A surface Hf atom (bonded to 6 O, and to F of the adsorbate; 1.5 Å below the adsorbate-free surface's top heavy atom; one of 2 alike) beside reacted F2 (split into 2 × F (on Hf)) on hydroxylated monoclinic HfO2(-111), with 2.3 terminal OH and 2.3 bridging OH per nm² (coverage 0.76 per nm²) was studied in HSE06 ΔSCF on r2SCAN+rVV10 geometries (remark: its lab check passed, but had no case like this; other products may be lower; less sure for a transition metal in a compound), where its ΔEB(Hf 4f7/2) relative to the substrate line equals 0.11 eV.
A Hf atom (bonded to 4 F, and to Mo of the surface) of intact adsorbed HfF4 on bare Mo(110) (coverage 0.89 per nm²) was studied in RPBE ΔSCF on r2SCAN+rVV10 geometries (remark: not checked against measurements; less sure for a transition metal in a compound), where its work-function-corrected Hf 4f7/2 binding energy shift vs. Hf with 4 bonded F neighbours in HfF4 vapour (Φ of the adsorbate-free surface added) equals -4.68 eV.